BaSrPbSi3O9 [P-1], temperature: 300 | DFT-HSE06 | HSE06 lattice thermal conductivity κ_lat in the c direction at 300 K from the phonon Boltzmann equation: 1.76 W m⁻¹ K⁻¹
InGa5N6 [P-4m2], temperature: 300 | DFT-HSE06 | HSE06 lattice thermal conductivity κ_lat in the c direction at 300 K from the phonon Boltzmann equation: 60.86 W m⁻¹ K⁻¹
Al2Zr2GeO6(BO3)2 [C2], temperature: 300 | DFT-HSE06 | HSE06 lattice thermal conductivity κ_lat in the c direction at 300 K from the phonon Boltzmann equation: 8.94 W m⁻¹ K⁻¹
RuAl3 [P42/mnm], temperature: 300 | DFT-HSE06 | HSE06 lattice thermal conductivity κ_lat in the c direction at 300 K from the phonon Boltzmann equation: 7.51 W m⁻¹ K⁻¹ | HSE06 isotope effect P = κ_pure/κ_nat − 1 on the lattice thermal conductivity at 300 K: 1.2 %